DFT results

Zr₂Sn₃Si (Pmma)
functional: r2SCAN
bulk modulus B: 94 GPa

Li₂Ti₃NbN₆ (C2/m)
functional: r2SCAN
bulk modulus B: 224 GPa

Zn2VO4 (P4122)
functional: r2SCAN
bulk modulus B: 180 GPa

Mg3Ir2P2 (Cmcm)
functional: r2SCAN
bulk modulus B: 121 GPa

NaMg₄Ga (Pmma)
functional: r2SCAN
bulk modulus B: 31 GPa

CdZn₄Se₄S (I4̄)
functional: r2SCAN
bulk modulus B: 64 GPa

MgV₅O₁₀ (P1)
functional: r2SCAN+U
bulk modulus B: 149 GPa

wolframite-type GaTaO₄ (P2/c)
functional: r2SCAN
bulk modulus B: 224 GPa